Crystal & Space group & Functional & Remark & Total magnetic moment per atom [μ_B/atom] \\
\hline
monoclinic thallous molybdate & C2/m, no. 12 & r2SCAN+rVV10 & - & 0.0 \\
monoclinic Hg$_{2}$Br & C2/m, no. 12 & r2SCAN+D4 & - & 0.0 \\
HfTiB4 & P6/mmm & r²SCAN & - & 0.0 \\
Ge3Si & P3m1 & r2SCAN+rVV10 & - & 0.0 \\
Cs2Sn2S5 & C2/c & r2SCAN+rVV10 & - & 0.0 \\
FeB-type lanthanum monosilicide & - & r²SCAN & - & 0.0 \\
trigonal Ge$_{3}$Si$_{2}$O(PO$_{4}$)$_{6}$ & P$\bar{3}$1c, no. 163 & r²SCAN & - & 0.0 \\
rhombohedral thallium(I) hexafluoroantimonate & R$\bar{3}$, no. 148 & r2SCAN+rVV10 & - & 0.0 \\
hexagonal Y$_{2}$SiBr & P6$_{3}$/mmc, no. 194 & r²SCAN & - & 0.0 \\
Li5CuI3Br3 & Cm & r2SCAN+D4 & - & 0.0 \\
rhombohedral ZnAl$_{3}$ZrN$_{5}$ & R3m, no. 160 & r2SCAN+rVV10 & - & 0.0 \\
trigonal Sm$_{3}$Ga$_{5}$TiO$_{14}$ & P3, no. 143 & r²SCAN & 4f moments left out & 0.0 \\
trigonal InSnO$_{3}$ & P$\bar{3}$1m, no. 162 & r²SCAN & - & 0.0 \\
tetragonal La$_{2}$Sb$_{3}$Te & P4mm, no. 99 & r²SCAN & - & 0.0 \\
CaPaPt2P2 & P-3m1 & PBEsol & - & 0.0 \\
MgPt2Al2 & P-3m1 & PBE & - & 0.0 \\
rhombohedral KAcO$_{2}$ & R$\bar{3}$m, no. 166 & HSE06 & - & 0.0 \\
orthorhombic Sc$_{2}$Se$_{2}$S & Immm, no. 71 & r2SCAN+rVV10 & - & 0.0 \\
orthorhombic CsIO$_{2}$F$_{2}$ & Pca2$_{1}$, no. 29 & r2SCAN+rVV10 & - & 0.0 \\
monoclinic Be$_{7}$SiN$_{6}$ & Pc, no. 7 & r²SCAN & - & 0.0 \\
cubic InSn$_{3}$Te$_{4}$ & Pm$\bar{3}$m, no. 221 & PBE & - & 0.0 \\
orthorhombic Li$_{2}$MgPdO$_{3}$ & Pmmm, no. 47 & r²SCAN & - & 0.0 \\
TiO & P-62m & r²SCAN & - & 0.0 \\
tetragonal Ta$_{2}$WH$_{2}$ & I4/mmm, no. 139 & r²SCAN & - & 0.0 \\
MoRe2B4C & P3m1 & r²SCAN & - & 0.0 \\
AlTeI & P63mc & r2SCAN+rVV10 & - & 0.0 \\
triclinic Ca$_{2}$MgSi$_{3}$N$_{6}$ & P1, no. 1 & PBE & - & 0.0 \\
orthorhombic TlCa$_{2}$SbTe$_{4}$ & Cmmm, no. 65 & rev-vdW-DF2 & - & 0.0 \\
Al & Im-3m & r²SCAN & - & 0.0 \\
trigonal CaBe$_{2}$P$_{2}$ & P$\bar{3}$m1, no. 164 & r2SCAN+rVV10 & - & 0.0 \\
rhombohedral CoMnN$_{2}$ & R$\bar{3}$m, no. 166 & r²SCAN & - & 0.0 \\
Ac2Ni2Cl & P-6m2 & r2SCAN+rVV10 & - & 0.0 \\